Crystal	Symmetry	Functional	Remark	net magnetic moment μ [Bohr magnetons per atom]
Y2HfO5	Cmcm, orthorhombic	HSE06	-	0.00
CaTa3ON5	Cmcm	r2SCAN	-	0.00
LiIn2SbSe2	I-4m2, tetragonal	r2SCAN+rVV10	-	0.00
Na3HTe	P63/mmc, hexagonal	r2SCAN+rVV10	-	0.00
TiSi	P213, cubic	PBE	-	0.00
LiInMo3O8	P3m1	r2SCAN+U	-	0.00
MgPdCd	Pnma, orthorhombic	r2SCAN	-	0.00
LiMnS2	P21/c, monoclinic	r2SCAN	-	0.00
KLiO	Cmce	r2SCAN	-	0.00
ThIrSb	Pnma, orthorhombic	r2SCAN	-	0.00
La6IrCu	Amm2, orthorhombic	r2SCAN	-	0.17
CuScTe2	P3m1	HSE06	-	0.00
BaNiP2	P21/c	r2SCAN	-	0.00
KHfTiN3	I4mm	r2SCAN	-	0.00
ThRuSi2	Cmcm, orthorhombic	r2SCAN	-	0.00
CaErMg2	Fm-3m, cubic	r2SCAN	4f moments left out	0.00
Sr7Ge2Te2S7	Pmn21, orthorhombic	r2SCAN	-	0.00
SrGeSe2	P21/c, monoclinic	r2SCAN+rVV10	-	0.00
Li3TlP	P-3m1, trigonal	r2SCAN	-	0.00
KY3Zn4Te2	R-3m	r2SCAN	-	0.00
TiW3	Fm-3m	r2SCAN	-	0.00
Pt3HgTl2	P6/mmm, hexagonal	r2SCAN	-	0.00
TlSbS2	Cm, monoclinic	HSE06	-	0.00
TlC2N3	Cmcm, orthorhombic	optB86b-vdW	-	0.00
stannite Cu2ZnGeS4	-	r2SCAN	-	0.00
Na2ZrF6	P-31m, trigonal	r2SCAN	-	0.00
PtCuBe2	P4/mmm, tetragonal	PBEsol	-	0.00
TiVB4	Immm	r2SCAN	-	0.00
Li3AlN2	I-42d, tetragonal	r2SCAN+rVV10	-	0.00
rock-salt GaTe	Fm-3m, cubic	r2SCAN	-	0.00
LaAu3In4	R-3m, rhombohedral	r2SCAN	-	0.00
ScSbO3	R-3, rhombohedral	r2SCAN+D4	-	0.00